{"formula": "bare tungsten(110)", "case": "reaction WCl5 → WCl4* + Cl* at a full inhibitor layer of acetic acid (bound by AcOH → C2H3O2* + ½ H2; 7.4 per nm²), less one molecule per cell,, 1.48 nm² periodic slab, gas held at 10 Pa", "xc": "transition-state theory on optB88-vdW//r²SCAN+rVV10", "remark": "not checked against measurements; each molecule is taken to wait as the bound ion; the adsorbed precursor is ionized, so this holds only at about one per cell; the inhibitors move aside, over an unknown barrier; the product can fall back, so it assumes a further step that takes 1 s; with estimated vibrations", "log10 of the site-normalised net rate (s⁻¹) at 250 °C, parallel reactions not considered": -10.8, "log10 of the site-normalised net rate (s⁻¹) at 400 °C, parallel reactions not considered": -11.4, "log10 of the site-normalised net rate (s⁻¹) at 550 °C, parallel reactions not considered": -11.8}
{"formula": "amorphous InGaZnO4 (cooled at 3 K/ps)", "case": "In atom (neighbours O at 2.09, 2.10, 2.19, 2.20 and 2.22 Å; nearest metal Zn at 3.25 Å; 3.51 Å from the defect) at an O vacancy (charge +1; the missing O was bonded to 3 Ga; nearest metals Ga at 1.8 Å, Ga at 2.0 Å, Ga at 2.4 Å, Ga at 2.8 Å and Zn at 3.4 Å)", "xc": "HSE06 on r²SCAN geometries", "remark": "a learned potential made the glass; this form is never the stable one in HSE06", "s-projected atomic spin population (PAW sphere) [electrons]": -0.001, "p-orbital spin population in the atom's PAW sphere [electrons]": -0.001, "d-orbital spin population in the atom's PAW sphere [electrons]": 0.000}
{"formula": "(100)-cut slab of B1-AlN (Fm-3m) with 5 cationic layers and vacuum on both sides", "case": "uncovered surfaces", "xc": "r²SCAN+rVV10", "remark": "not checked against measurements", "tensile surface stress along the 2.85 Å in-plane lattice vector (compression negative) [N/m]": 6.18, "surface stress component perpendicular to the 2.85 Å axis (positive in tension) [N/m]": 6.18, "absolute off-diagonal component of the surface stress tensor, with one axis along the 2.85 Å cell edge [N/m]": 0.00}
{"formula": "C2H2 adsorbed on Ir(111) already carrying 16.5 Si adatoms per square nanometre", "case": "1.03 nm² surface supercell", "xc": "RPBE//rev-vdW-DF2", "remark": "the same calculation in rev-vdW-DF2 missed its lab check on clean surfaces; the surface itself rearranges; the layer has a lower arrangement that the search missed; the layer is metastable", "chemisorption or physisorption energy (negative if bound) [eV]": -2.65, "change in adsorption energy relative to the clean surface (positive = weaker binding) [eV]": -0.34}
{"formula": "monoclinic hafnium(IV) oxide", "sg": "P2_1/c", "case": "Al_Hf, charge 0, spin 1/2, about C1 symmetry, nucleus: Hf with 7 O at 2.03 to 2.29 Å, 2.29 Å from the atom with the most spin", "xc": "PBEsol on HSE06 geometries", "remark": "a lower, rearranged state exists", "atomic spin population (Voronoi partitioning) [electrons]": -0.009}
{"formula": "the reaction Mo(acac)3* + O* → Mo(CH3C(O)CC(CH3)O)(acac)2* + OH* on Mo(110)", "case": "acac: acetylacetonate", "xc": "optB88-vdW//rev-vdW-DF2", "remark": "the same calculation in rev-vdW-DF2 missed its lab check; the barrier may be too low, as DFT didn't follow the whole path", "barrier height from the separately adsorbed reactants [eV]": 1.77}
{"formula": "polar orthorhombic (Pca21) Hf0.5Zr0.5O2 with Y on 6.25% of the cation sites, Sc on 6.25% of the cation sites and compensating vacancies on 3.12% of the O sites", "case": "stress-free, one quasi-random Hf14Zr14Y2Sc2O62 cell, uniform polarization reversal with oxygen crossing the cation planes, through Pbcm", "xc": "PBEsol", "remark": "the same calculation in r2SCAN+rVV10 missed its lab check; the polar phase is strongly distorted; real films switch at far lower fields", "forward intrinsic coercive field (maximum-slope estimate from the switching path) [MV/cm]": 24.8, "intrinsic coercive field from the maximum slope of the switching path, backward [MV/cm]": 23.2}
{"formula": "single Ru adatom on the Cu(111) surface whose outermost layer is one-quarter Pt", "xc": "transition-state theory on PBEsol with r²SCAN+rVV10's prefactor", "remark": "not checked against measurements; the added element's arrangement is assumed", "jump rate per path along the easiest diffusion direction at 25 °C [s⁻¹]": 2.8e+09, "jump rate per path along the easiest diffusion direction at 100 °C [s⁻¹]": 1.1e+10, "jump rate per path along the easiest diffusion direction at 250 °C [s⁻¹]": 4.8e+10}
{"formula": "α-quartz silicon(IV) oxide", "sg": "P3_221", "case": "H_i–Ga_Si complex, N↑ − N↓ equivalent to 1 μB at q = -1 and 0 μB at q = -2, higher-lying local minimum at q = -1", "xc": "HSE06", "remark": "one charge is never the lowest (negative U); the pair isn't bound at some charges", "ΔQ (-1/-2) [amu^½ Å]": 4.30, "largest single-atom relaxation between charge states -1 and -2 [Å]": 0.69}
{"formula": "diamond cubic elemental silicon", "sg": "Fd-3m", "case": "Ni_Si, charge -1, spin 1/2, about Cs symmetry, nucleus: Ni with 4 Si at 2.23 to 2.27 Å, part of the defect and with the most spin", "xc": "r²SCAN on HSE06 geometries", "remark": "not the lowest state that a search found; the ground state is unsure", "atomic spin population (Voronoi partitioning) [electrons]": 0.418}
{"formula": "the gas-phase ligand exchange HfCl4 + SiH(CH3)3 → HfHCl3 + SiCl(CH3)3", "xc": "PW6B95-D3(BJ)//ωB97X-D3(BJ)", "remark": "not checked against measurements", "ΔHr(T = 298 K) [kJ mol⁻¹]": 86.2}
{"formula": "rock salt-type ZnO:Mg (66.7% of cations)", "case": "stress-free, Mg32Zn16O48 SQS supercell, one configuration", "xc": "LDA", "remark": "the same calculation in r2SCAN+rVV10 missed its lab check", "total energy difference with respect to the wurtzite phase [meV per formula unit]": -116.6}
{"formula": "gaseous ZnI", "case": "name: zinc monoiodide", "xc": "ωB97M-V without VV10//ωB97X-D3(BJ)", "remark": "not checked against measurements", "mean static electronic polarizability ⟨α⟩ [Å³]": 10.6}
{"formula": "atomic P on the Al-terminated γ-TiAl(110) surface", "case": "indices of the four-atom cell, 1.5 P atoms/nm², most stable site", "xc": "RPBE on rescaled rev-vdW-DF2 geometries", "remark": "the same calculation in rev-vdW-DF2 missed its lab check on pure metals", "phosphorus adsorption energy ΔE_ads referenced to PH3(g) − 3/2 H2(g) (negative values are exothermic) [eV]": -1.13}
{"formula": "[Au(C3H3O4)(OH)(H2O)2]+ in aqueous media", "case": "square planar, singlet, ligand bound by 1 carboxyl O, protonated at carboxyl O; ligand, in any protonation state: malonate", "xc": "B3LYP-D4/C-PCM with 12 explicit outer waters", "average Au–O bond distance for coordinated carboxy groups [Å]": 1.992, "average Au–OH bond length [Å]": 1.960, "average Au–OH₂ bond length [Å]": 2.039, "H-bond count with outer waters (solute as donor)": 5, "count of accepted hydrogen bonds from outer-sphere water": 3}
{"formula": "bare cobalt(0001)", "case": "reaction MoO2Cl2 → MoO2Cl* + Cl* at a full inhibitor layer of ethanol (bound by EtOH → C2H5O* + ½ H2; 5.4 per nm²), 1.47 nm² periodic slab, gas held at 10 Pa", "xc": "transition-state theory on rev-vdW-DF2//r²SCAN+rVV10", "remark": "not checked against measurements; from a constrained structure, not a true saddle; the adsorbed precursor is ionized, so this holds only at about one per cell; the inhibitors move aside, over an unknown barrier; the top may be a constrained point on the way into the layer; with estimated vibrations", "log10 k_fwd (k_fwd in s⁻¹, adsorbed reactant) at 400 °C": 7.4}
{"formula": "bare ruthenium(0001)", "case": "reaction [C5H6O2]H* + Ru(dmpd)2 → [C5H6O2]Ru(dmpd)* + Hdmpd (Ru(dmpd)2 = bis(2,4-dimethylpentadienyl)ruthenium) at a full inhibitor layer of acetylacetone (enol) (bound by Hacac → C5H7O2* + ½ H2; 2.5 per nm²), less one molecule per cell,, 1.57 nm² surface unit cell", "xc": "optB88-vdW//r²SCAN+rVV10", "remark": "not checked against measurements", "ΔE, separated reactants → adsorbed products [eV]": -0.22, "reaction energy from the separated reactants to the separated products [eV]": -0.17}
{"formula": "O vacancy with added NH near the interface of amorphous Al2O3 on bixbyite In2O3(001)", "case": "in the bixbyite In2O3 region, d = 0.0 Å from interface 1", "xc": "HISS", "remark": "one site in one model; the same calculation in HSE06 missed its lab check", "(+2/0) charge-transition level measured from the valence-band top of bixbyite In2O3 [eV]": 1.31}
{"formula": "amorphous Si3N4 with 4.3×10¹⁴ cm⁻² NH2 and 4.3×10¹⁴ cm⁻² NH", "case": "reaction [C2H3O2]* + Ru(EtCp)2 → EtCp* + [C2H3O2]Ru(EtCp) (Ru(EtCp)2 = bis(ethylcyclopentadienyl)ruthenium) at a full inhibitor layer of acetic acid (bound by AcOH + NH2* → C2H3O2* + NH3; 4.3 per nm²), less one molecule per cell,, 1.16 nm² periodic slab, gas held at 10 Pa", "xc": "transition-state theory on optB88-vdW//r²SCAN+rVV10", "remark": "not checked against measurements; from a constrained structure, not a true saddle; its edge-sharing tetrahedra may be unusually reactive; one patch of a glass that a learned potential made; the final products' energy is unknown; the slab has a lower form; with estimated vibrations", "log10 of the site-normalised net rate (s⁻¹) at 150 °C, parallel reactions not considered": -48.9, "log10 of the site-normalised net rate (s⁻¹) at 250 °C, parallel reactions not considered": -39.8, "log10 of the site-normalised net rate (s⁻¹) at 350 °C, parallel reactions not considered": -33.6}
{"formula": "perovskite BaTiO3 with 2 Hf for Ti in 8 formula units", "case": "one quasi-random cell, stress-free, space group Cm, pseudocubic axes a ≤ b ≤ c", "xc": "PBEsol", "remark": "not checked against measurements; includes local shifts around the defects", "site-averaged Ti polar displacement δa [Å]": 0.074, "polar displacement parallel to b averaged over titanium sites [Å]": 0.074, "average polar displacement of Ti along c [Å]": 0.170}
{"formula": "amorphous indium gallium zinc oxide with an atomic ratio of In:Ga:Zn = 1:1:2", "case": "O atom (bonded to 1 In, 1 Ga and 2 Zn at 1.92 to 2.20 Å), non-defective cell, melt-quench realization 2", "xc": "r²SCAN", "remark": "such values missed their lab check; a learned potential made the glass", "¹⁷O quadrupolar coupling constant C_Q [MHz]": 2.15, "electric-field-gradient (EFG) asymmetry η": 0.58}
{"formula": "gas-phase adduct of Co(CO)3 with H2O preceding oxidative addition to form CoH(OH)(CO)3", "case": "doublet spin state", "xc": "PBE0-D3(BJ)//ωB97X-D3(BJ)", "remark": "not checked against measurements", "H_rel (298 K, separated reactants as zero) [kJ mol⁻¹]": -27.4}
{"formula": "the gas-phase dissociation Ta(iPr)Cl4 → Ta(iPr)Cl3 + Cl", "xc": "ωB97M-V//ωB97X-D3(BJ)", "remark": "not checked against measurements", "bond dissociation energy at 0 K [eV]": 3.76}
{"formula": "HCN* dissociation to CN* + H* on the NiAl(110) surface exposing both Al and Ni", "xc": "RPBE//rev-vdW-DF2", "remark": "not checked against measurements", "surface reaction energy ΔE, each adsorbate in its own cell [eV]": 0.01}
{"formula": "product complex for the gas-phase silylation reaction Co(CH2CHCH2)(CO)3 + SiH2Cl2 → Co(SiHCl2)(CO)3 + CH3CHCH2", "case": "2S+1 = 1", "xc": "PW6B95-D3(BJ)//ωB97X-D3(BJ)", "remark": "not checked against measurements", "H_rel (298 K, separated reactants as zero) [kJ mol⁻¹]": -75.9}
{"formula": "vacuum-separated Hf0.5Zr0.5O2 (100) slab containing 6 cation planes and constructed from the non-centrosymmetric orthorhombic structure (space group Pca2_1)", "case": "polar c axis, alternating Hf and Zr planes, 2 O adsorbed as peroxide on each surface per 26 Å² cell", "xc": "one-shot HSE06 on r²SCAN+rVV10 orbitals and geometries", "remark": "not checked against measurements; the k-mesh can miss a band edge", "electron affinity E_vac − EC (bulk EC, surface with positive bound polarization charge) [eV]": 4.02, "electron affinity χ of the negatively poled surface, referenced to the bulk conduction band minimum [eV]": 4.17}
{"formula": "amorphous Al2O3 network", "case": "reaction Al-O + NH3 → Al-NH2 + H-O of one molecule with one Al-O bond, for one representative 1.77 Å Al–O bond, attacked Al coordinated by 4 O, leaving O by 3 Al, at 115° and 118° to the breaking bond", "xc": "r²SCAN+rVV10", "remark": "this method missed its lab check on reaction energies; a learned potential made the glass; other bonds change too; the search is unsure in glasses with a metal; the attacked bond doesn't fully break", "reaction Gibbs energy at 25 °C and 1 bar partial pressure of each gas [eV]": 2.59, "reaction Gibbs energy at 400 °C and 1 bar partial pressure of each gas [eV]": 3.28, "reaction Gibbs energy at 900 °C and 1 bar partial pressure of each gas [eV]": 4.15}
{"formula": "Co2LaB2", "sg": "I4/mmm", "case": "r2SCAN-relaxed structure", "xc": "LAK + Boltzmann transport with a constant mean free path", "remark": "not checked against measurements", "transverse ordinary magnetoresistance Δρ/ρ0 (three-axis mean, B × mean free path = 100 T·nm) [%]": 0.73, "transverse ordinary magnetoresistance Δρ/ρ0 (three-axis mean, B × mean free path = 1000 T·nm) [%]": 19, "three-axis-averaged longitudinal orbital magnetoresistance at Bλ = 100 T·nm [%]": 0.35, "three-axis-averaged longitudinal orbital magnetoresistance at Bλ = 1000 T·nm [%]": 9.6}
{"formula": "the coincidence interface of Cu(111) with two sheets of graphene", "case": "matched at 12:13 surface cells, rotated by 16.1°, graphene strained by -1.5% and -1.5%", "xc": "RPBE+D4", "remark": "not checked against measurements; an idealized interface", "work of cleaving inside the Cu, leaving its interfacial layer attached [J m-2]": 4.00}
{"formula": "scandium monosilicide (ScSi)", "sg": "Cmcm", "case": "(110) surface plane, outer planes as cut: Si/Si/Sc/Sc at depths of 0.0/0.6/1.6/2.7 Å, axes: 4.0 × 9.9 × 3.7 Å", "xc": "rev-vdW-DF2", "remark": "not checked against measurements", "WF [eV]": 5.05}
{"formula": "the reaction BHCl2* → BCl2* + H* on Rh(211)", "xc": "r²SCAN+rVV10//rev-vdW-DF2", "remark": "the same calculation in rev-vdW-DF2 missed its lab check; the slab's lower magnetic state isn't used", "activation barrier relative to the adsorbed reactant [eV]": 0.13, "ETS − E(gas-phase reactant) [eV]": -2.30}
{"formula": "Si segregant at the Ti-terminated Cu(111)/TiN(111) coincidence interface", "case": "areal solute density 1/0.66 nm⁻², commensurate 4:3 surface cells, θ = 30°, ε(TiN) = -2.4%, -2.4%", "xc": "r²SCAN", "remark": "this method missed its lab check; an idealized interface, with no sites tried inside the TiN; the conductor would break within itself first", "ΔW_sep per solute atom (Rice-Wang), solute on the TiN fracture surface, negative for embrittlement [eV]": 0.57, "ΔW_sep (solute on the TiN fracture surface) [J m-2]": 0.14}